{"compound": "CoNiSi2", "space_group": "P21", "system": "(001)-oriented surface, 17.9 Å thick", "method": "DFT-PBE", "surface energy γ [J/m²]": 1.22}
{"compound": "lautite (CuAsS)", "system": "(100)-oriented surface, 16.8 Å thick", "method": "DFT (r2SCAN)", "remark": "doubtful: it includes the strain energy of another functional's geometry", "surface energy γ [J/m²]": 0.47}
{"compound": "W", "system": "(110)-oriented surface, 8.9 Å thick", "method": "PET-OMat-S (machine-learned potential)", "surface energy γ [J/m²]": 3.16, "measured": "W (bcc, Im-3m): mean surface energy = 2.8 J/m²"}
{"compound": "AlAs", "system": "(110)-oriented surface, 8.0 Å thick", "method": "MS2", "surface energy γ [J/m²]": 0.88}
{"compound": "akimotoite (MgSiO3)", "system": "(11-20)-oriented surface, 9.4 Å thick", "method": "SevenNet-0 (machine-learned potential)", "surface energy γ [J/m²]": 1.27}
{"compound": "LaSb2", "space_group": "Cmce", "system": "(110)-oriented surface, 6.6 Å thick", "method": "PET-OMat-S (machine-learned potential)", "surface energy γ [J/m²]": 0.63}
{"compound": "Pd5PtGe3", "space_group": "Amm2", "system": "(010) surface, 5.8 Å film", "method": "MACE-MPA-0 (machine-learned potential)", "surface energy γ [J/m²]": 1.26}
{"compound": "ZnO", "system": "(10-10)-oriented surface, 14.2 Å thick", "method": "PET-OMat-S (machine-learned potential)", "surface energy γ [J/m²]": 0.87}